Computed values

compound	system	functional	result
neutral complex [TaCl₅(H₂O)] in water	geometry: octahedral, multiplicity: 1	ωB97M-V/SMD//B3LYP-D4 with no outer waters	E_HOMO -10.783 eV; lowest virtual orbital energy ε_L (possibly a diffuse state) -1.578 eV; implicit-solvent free energy of solvation -58.5 kJ/mol; dipole magnitude 7.29 D
[AsO₃(OH)]2- (solvent: water)	tetrahedral geometry, singlet state	ωB97M-V/SMD//B3LYP-D4 with no outer waters	E_HOMO -9.317 eV; lowest virtual orbital energy ε_L (possibly a diffuse state) 0.990 eV; implicit-solvent free energy of solvation -1001.5 kJ/mol; μ (center-of-mass origin) 4.78 D
neutral complex [Ta(H₂PO₂)(OH)₄(H₂O)] in water	octahedral, singlet, ligand bound by 1 O; ligand, in any protonation state: hypophosphite	ωB97M-V/SMD//B3LYP-D4 with no outer waters	E_HOMO -10.602 eV; lowest virtual orbital energy ε_L (possibly a diffuse state) 0.762 eV; implicit-solvent free energy of solvation -111.4 kJ/mol; dipole magnitude 3.21 D
Cu(N₂H₄)(H₂O)₂⁺ (aq)	T-shaped, singlet, ligand bound by 1 amine N; ligand, in any protonation state: hydrazine	ωB97M-V/SMD//B3LYP-D4 with no outer waters	E_HOMO -9.005 eV; lowest virtual orbital energy ε_L (possibly a diffuse state) 0.537 eV; implicit-solvent free energy of solvation -278.6 kJ/mol; μ (center-of-mass origin) 3.74 D